Simulation summary

α-quartz SiO₂ [P3₂21], arsenic-fluorine pair (As(Si)–F(O)), charge -1, spin 1/2, about C1 symmetry, nucleus: O with 1 Si at 1.60 Å and 1 As at 1.83 Å, 1.83 Å from the atom with the most spin by HSE06 (remark: this charge is never the stable one) => p-projected spin magnetization within the atom's PAW sphere 0.025 electrons